Computed values

LAK predicts that Nb3RuCN2 [I4mm] (4 GPa) has a near-Fermi-level density of states (DOS, window half-width ≈ 0.2 eV) of 0.510 states/eV per atom.

PBEsol predicts that AuAgSn3 [C2] ([100] axis strained uniaxially by +4.5%) has a near-Fermi-level density of states (DOS, window half-width ≈ 0.2 eV) of 0.385 states/eV per atom, a total energy per atom referenced to zero strain of 4.221 meV atom⁻¹ and an axial stress under uniaxial loading (tensile positive) of 1.022 GPa.

HSE06@PBE gives SnSiGeO6 [P1] a calculated lowest direct bandgap of 4.938 eV.

SevenNet-0 (machine-learned potential) gives VCo2NiSi2 [Pmc21] a volume of 11.7 Å³/atom.

PBE predicts that PbCaZrSnO6 [F-43m] has a density ρ of 6.534 g cm⁻³, a mean nearest-neighbour (NN) spacing of 2.230 Å, an a-axis lattice constant of 8.254 Å and a mean distance between the tin site and the 6 closest atoms of 2.055 Å.

PET-OMat-S (machine-learned potential) gives MnFe2CoNi12 [R-3m] an elastic stiffness constant C44 of 80.05 GPa.

PBE gives Cs2PbSe3 [Cmcm] (remark: doubtful: it includes the strain energy of another functional's geometry) an E_form of -0.83 eV atom⁻¹.

Measurements on AlSb (F-43m) find a smallest direct gap of 2.21 eV (298 K). WC predicts that wurtzite AlSb [P63mc] has a calculated lowest direct bandgap of 0.921 eV.